Computed values

crystal  case  theory  remark  result
α-cristobalite SiO2(101) with 4.9 single silanols per nm²  C atom (in C12H14Hf; bonded to H, 2 C and Hf; one of 8 alike) of the adsorbed product of the step O-Hf(MeCp)2(OMe)* + H → O-Hf(MeCp)2* + MeOH (earlier: Hf(MeCp)2Me(OMe) binds at O-H and loses Me as CH4), coverage 0.61 per nm²  PBEsol ΔSCF on r²SCAN+rVV10 geometries  its lab check passed, but had no case like this; the product may have lower forms  core-level C 1s binding energy (from the vacuum level of the adsorbate-free surface, calibrated to one measured line) 289.68 eV
bare Mo(110) slab  C atom (in C4H9S; bonded to 3 H and C) of reacted BuSH (split into C4H9S (on Mo) and H (on Mo)), surface concentration Γ = 0.89 nm⁻²  RPBE ΔSCF on r²SCAN+rVV10 geometries  its lab check passed, but had no case like this; other products may be lower; the hole is probably overscreened in this small cell  core-level C 1s binding energy (from the Fermi level, calibrated to one measured line) 284.83 eV